* Au<sub>2</sub>Ga<sub>2</sub>TeSe<sub>3</sub> (C2, no. 5): PET-OMat-S (machine-learned potential) highest Γ-point phonon frequency of the simulation cell 218.5 cm-1
* VRuAs (F-43m, no. 216): r2SCAN meta-GGA formation energy from the elements -0.5 eV per atom
* Rb<sub>4</sub>SSe (P4/mmm, no. 123), +0.5% biaxial strain in the (001) plane: HSE03+SOC average volume per atom 42 Å3/atom
* PtAu<sub>2</sub> (P-3m1, no. 164): GGA-PBEsol product of resistivity and electron mean free path in the ab plane 8.195 10⁻¹⁶ Ω m², (ρλ)_c 11.10 10⁻¹⁶ Ω m²